Computed values

[PBEsol ΔSCF on r2SCAN geometries] α-quartz silicon(IV) oxide (P3₂21, No. 154), Mg dopant on a Si site paired with an Al dopant on a Si site (MgSi–AlSi), charge -1, atom: Al with 4 O at 1.69 to 1.88 Å, part of the defect (remark: such values missed their lab check, which had only other elements): core-level Al 2p binding-energy shift (relative to Al on Si's site at charge -1) = 0.90 eV
[HSE06 hybrid DFT] alpha-germanium, Be at a substitutional site (BeGe) (remark: a further charge may be stable; this method missed its lab check): highest stable charge = 0.00 e, lowest stable charge = -2 e
[r2SCAN-D4//PBE0-D3(BJ)] gas-phase reaction RuCpEt(CO)2 + NH3 → RuCp(NH2)(CO)2 + C2H6 (remark: not checked against measurements; the barrier from the reactants' complex may be much higher): activation enthalpy at 298 K (one step, from separated reactants) = 210.7 kJ/mol
[r2SCAN+rVV10] amorphous-phase SrTiO₃, reaction Ti-O + H2O → Ti-OH + H-O of one molecule with one Ti-O bond, at one 1.76 Å bond chosen for a low-energy saddle point, where the Ti under attack has 5 O neighbours and the leaving O has 1 Ti and 2 Sr, its other bonds lying at 96° and 141° to this one (remark: this method missed its lab check on reaction energies; a learned potential made the glass; other bonds change too; the search is unsure in glasses with a metal; the attacked bond doesn't fully break): free energy of reaction (each gas at 1 bar, 25 °C) = -0.49 eV, free energy of reaction (each gas at 1 bar, 400 °C) = 0.15 eV, free energy of reaction (each gas at 1 bar, 900 °C) = 0.96 eV
[HSE06 on r2SCAN geometries] a-InGaZnO (In:Ga:Zn = 3:1:2), Zn atom (neighbours O at 1.97, 1.99, 2.00 and 2.25 Å; H at 1.75 Å; nearest metal Zn at 2.89 Å; 1.75 Å from the defect) at interstitial H (charge 0; as H on metal; nearest metals Zn at 1.7 Å, Zn at 1.9 Å, In at 2.7 Å, Ga at 3.1 Å and In at 3.3 Å) (remark: a learned potential made the glass; the structure isn't a minimum in HSE06; the isotropic part lacks core polarization; this form is never the stable one in HSE06): isotropic ⁶⁷Zn hyperfine coupling = -19.6 MHz, principal ⁶⁷Zn hyperfine value (smallest in size) = -4.7 MHz, principal ⁶⁷Zn hyperfine value (middle in size) = -22.6 MHz, principal ⁶⁷Zn hyperfine value (largest in size) = -31.4 MHz
[HSE06 on r2SCAN geometries] InGaZnO₄ with an amorphous structure, O atom (neighbours Ga at 1.81 Å (which has 4 O), Zn at 1.92 Å (4 O), Zn at 2.04 Å (5 O); 2.57 Å from the defect) at interstitial H (charge 0; as H on metal; nearest metals Zn at 1.7 Å, In at 2.2 Å, Ga at 2.7 Å, Ga at 3.1 Å and Ga at 3.2 Å) (remark: a learned potential made the glass; the structure isn't a minimum in HSE06; this form is never the stable one in HSE06): isotropic ¹⁷O hyperfine coupling = -11.6 MHz, principal ¹⁷O hyperfine value (smallest in size) = 13.5 MHz, principal ¹⁷O hyperfine value (middle in size) = 13.6 MHz, principal ¹⁷O hyperfine value (largest in size) = -61.8 MHz
[harmonic transition-state theory on optB88-vdW//rev-vdW-DF2] CHCHCHCCCHO* + O* → CHCHCHCCCO* + OH* step on the (101̄1) surface of Ru (remark: the same calculation in rev-vdW-DF2 missed its lab check on barriers): log10 of the forward rate constant in s⁻¹ (200 °C, per site at unit coverages) = -6.8, log10 of the forward rate constant in s⁻¹ (300 °C, per site at unit coverages) = -3.3, log10 of the forward rate constant in s⁻¹ (400 °C, per site at unit coverages) = -0.9, log10 of the backward rate constant in s⁻¹ (300 °C, per site at unit coverages) = 2.7
[GGA-PBEsol] homoepitaxial Ir adatom on fcc Ir(100), unreconstructed surface (remark: the same calculation in r2SCAN missed its lab check): migration barrier = 0.69 eV, activation energy of diffusion, formation plus migration = 1.66 eV
[GGA-PBEsol] wurtzite GaN doped with 20.8% Sc on the cation sites, zero stress, one Ga₃₈Sc₁₀N₄₈ special quasirandom structure (SQS), single-domain (remark: the same calculation in r2SCAN+rVV10 missed its lab check): piezoelectric constant d33 = 7.0 pm/V, piezoelectric constant d31 = -3.0 pm/V, piezoelectric constant d15 = -3.7 pm/V, piezoelectric constant d33,f of a clamped film (along c) = 4.60 pm/V
[HISS] a Ga dangling bond (backed by three As) with added H near the interface of HfO2 on GaAs(110), 0.9 Å into the GaAs from interface 1, the upper (110) face of GaAs against HfO2 (remark: one site in one model; a lower structure may be missing; not checked against measurements): binding energy (positive if bound) relative to a free H atom (charge 0 before and after) = 3.19 eV, binding energy (positive if bound) relative to a free H atom (Fermi level at the VBM of GaAs) = 1.97 eV, binding energy (positive if bound) relative to a free H atom (Fermi level at mid-gap of GaAs) = 2.78 eV, binding energy (positive if bound) relative to a free H atom (Fermi level at the CBM of GaAs) = 3.04 eV
[r2SCAN+rVV10+SOC] Sb replacing one Sn atom in isolated 1L puckered SnS (remark: such values missed their lab check): transition level above valence band (+1/-1) = 1.25 eV, transition level below conduction band (+1/-1) = 0.54 eV, transition level relative to the vacuum level (+1/-1) = -3.71 eV
[LAK ΔSCF on r2SCAN geometries] amorphous In-Zn oxide (In:Zn = 1:1), Zn atom (with a share of the trapped electrons; neighbours O at 1.93, 1.94 and 2.04 Å; nearest metal In at 2.82 Å; 1.92 Å from the defect) at an O vacancy (charge 0; the missing O was bonded to 3 In and 1 Zn; nearest metals Zn at 1.9 Å, In at 2.1 Å, In at 2.2 Å, In at 2.7 Å and Zn at 3.3 Å) (remark: not checked against measurements; a learned potential made the glass; the structure isn't a minimum in HSE06; it may ionize in a larger cell): core-level Zn 2p binding-energy shift (relative to its element's mean in the defect-free film) = -0.26 eV
[PBE0-D3(BJ)] gaseous TaCl5(NH2Me): dipole moment = 4.62 D, HOMO energy = -8.47 eV, calculated HOMO-LUMO gap = 5.27 eV, zero-point energy = 197.1 kJ/mol, standard entropy at 298 K = 481 J/(mol K), harmonic wavenumber of the strongest infrared band = 352 cm-1
[LDA on r2SCAN+rVV10 geometries] freestanding HfO₂ membrane with (100) faces and 8 cation layers, derived from the tetragonal P42/nmc polymorph, 3.6 × 3.6 × 5.2 Å cell setting, +1.5% equibiaxial strain, adsorbate-free (remark: not checked against measurements; the film left that phase as it relaxed, and what it became depends on the search): excess energy per surface area (mean of both faces, relative to the equally strained crystal) = 1.479 J/m², energy relative to the bulk monoclinic (P21/c) phase without strain = 585.1 meV per cation, magnitude of the difference between its faces' vacuum levels = 0.00 eV
[r2SCAN meta-GGA] a-InGaZnO (In:Ga:Zn = 4:1:1), In atom (neighbours O at 2.05, 2.12, 2.15, 2.15 and 2.19 Å; nearest metal In at 3.03 Å), defect-free quenched configuration #4 (remark: not checked against measurements; a learned potential made the glass): initial-state In 1s binding-energy shift (relative to its element's mean in the defect-free film) = 0.08 eV
[HSE06 hybrid DFT] Al₂O₃/SiO₂ on a (001)-oriented silicon substrate, O atom (bonded to 3 Al at 1.79 to 1.95 Å; 4.5 Å into the amorphous Al2O3 from the SiO2/Al2O3 interface nearest the channel's lower face) in a stack (remark: one small model of the interface): intrinsic-atomic-orbital (IAO) charge of O (ground state) = -0.89 e